Simulation summary

HSE06-D3(BJ)//r²SCAN+rVV10 gives the reaction Hf(NMe2)4 → HfC8H24N4(H)* (in which the surface's O-H bond parts, with what it took from the surface in brackets; Hf(NMe2)4 = tetrakis(dimethylamido)hafnium) at a full inhibitor layer of ethanethiol (bound by EtSH + OH* → C2H5S* + H2O; 3.3 per nm²) on amorphous HfO₂ with 6.7 OH/nm² (lateral cell area: 1.19 nm²) (remark: not checked against measurements; one patch of a glass that a learned potential made) a reaction energy before product desorption, relative to the separated reactants of -1.45 eV.
r²SCAN+rVV10 predicts that the reaction Si-O + HF → Si-F + H-O of one molecule with one Si-O bond in densified amorphous SiO2 (at one 1.65 Å bond picked for a low transition state, with the attacked Si bonded to 4 O, and the leaving O to 2 Si at an angle of 124° to the bond) (remark: this method missed its lab check on reaction energies; the glass is a bond-switching model) has an energy of the product minus that of the free molecule plus the empty glass of -1.09 eV.